1. 3C-SiC in F-43m, vacancy on C's site, charge +2: HSE06 (partly with r²SCAN force constants) + T-matrix (remark: not checked against measurements; the defect's scattering is probably a little low; a weak resonance can come from the cell's size; from a small supercell, whose images affect the defect strongly; a lower structure may have been missed; this charge state may not be the stable one) ν_res for phonon scattering 5.6 THz